Calculated properties

BaMgAg2 (#59) by r2SCAN => dNN(Mg–Ag) 2.82 angstrom, dNN(Ba–Ag) 3.37 angstrom